Crystal	Case	Functional	Remark	Result
amorphous InGaZnO_x (In/Ga/Zn molar ratio 1/4/1)	Ga atom (with a share of the trapped electrons; neighbours O at 1.90, 1.93 and 1.96 Å; nearest metal Ga at 2.42 Å; 1.24 Å from the defect) at an O vacancy (charge 0; the missing O was bonded to 3 Ga; nearest metals Ga at 1.2 Å, Ga at 1.7 Å, Ga at 3.0 Å, Zn at 3.1 Å and Ga at 3.5 Å)	HSE06 on r2SCAN geometries	such values missed their lab check; a learned potential made the glass; the sign means little, as η is near 1	quadrupole coupling C_Q of ⁷¹Ga 15.3 MHz; field-gradient asymmetry η 0.98
amorphous Ga₂O₃	Ga atom (bonded to 4 O; 2.35 Å from the defect) at interstitial H (charge +1; as a hydroxyl; nearest metals Ga at 2.3 Å, Ga at 2.3 Å, Ga at 2.5 Å, Ga at 2.5 Å and Ga at 3.1 Å)	r²SCAN	such values missed their lab check; a learned potential made the glass	quadrupole coupling C_Q of ⁷¹Ga 19.8 MHz; field-gradient asymmetry η 0.59
amorphous Ga-Zn oxide (Ga:Zn = 2:1)	Ga atom (with a share of the trapped electrons; neighbours O at 1.92, 2.02 and 2.03 Å; nearest metal Zn at 2.49 Å; 3.87 Å from the defect) at an O vacancy holding one H (charge -1; as H on metal; the missing O was bonded to 2 Ga and 1 Zn; nearest metals Ga at 1.7 Å, Zn at 2.0 Å, Ga at 2.5 Å, Zn at 3.0 Å and Ga at 3.1 Å)	LAK on r2SCAN geometries	such values missed their lab check; a learned potential made the glass; metals trap two of the electrons	quadrupole coupling C_Q of ⁷¹Ga -33.1 MHz; field-gradient asymmetry η 0.51
amorphous In-Ga oxide (In:Ga = 1:5)	Ga atom (bonded to 4 O; 3.55 Å from the defect) at an O vacancy holding two H (charge +2; as one H on metal and a hydroxyl; the missing O was bonded to 1 In and 2 Ga; nearest metals Ga at 1.8 Å, Ga at 1.9 Å, In at 2.3 Å, Ga at 3.1 Å and Ga at 3.3 Å)	LAK on r2SCAN geometries	such values missed their lab check; a learned potential made the glass	quadrupole coupling C_Q of ⁷¹Ga -25.7 MHz
amorphous Ga-Zn oxide (Ga:Zn = 5:1)	Ga atom (bonded to 5 O; to 6 O without the defect; 3.68 Å from the defect) at an O vacancy (charge 0; the missing O was bonded to 3 Ga; nearest metals Ga at 1.5 Å, Ga at 1.5 Å, Ga at 2.4 Å, Ga at 2.9 Å and Ga at 3.3 Å)	HSE06 on r2SCAN geometries	such values missed their lab check; a learned potential made the glass	quadrupole coupling C_Q of ⁷¹Ga -20.8 MHz
amorphous oxide of In and Ga in the atomic ratio 1:2	Ga atom (bonded to 5 O; 3.89 Å from the defect) at an O vacancy holding one H (charge +1; as H on metal; the missing O was bonded to 1 In and 2 Ga; nearest metals Ga at 1.8 Å, Ga at 1.9 Å, In at 2.1 Å, Ga at 3.0 Å and Ga at 3.3 Å)	LAK on r2SCAN geometries	such values missed their lab check; a learned potential made the glass	quadrupole coupling C_Q of ⁷¹Ga 9.7 MHz
amorphous oxide of In and Ga in the atomic ratio 1:1	Ga atom (bonded to 5 O; to 6 O without the defect; 3.99 Å from the defect) at an O vacancy holding one H (charge -1; as H on metal; the missing O was bonded to 4 In; nearest metals In at 2.0 Å, In at 2.1 Å, In at 2.3 Å, In at 2.4 Å and In at 3.8 Å)	LAK on r2SCAN geometries	such values missed their lab check; a learned potential made the glass; it may ionize in a larger cell; metals trap two of the electrons, and in HSE06 such forms are almost never as stable as charge +1	quadrupole coupling C_Q of ⁷¹Ga 29.4 MHz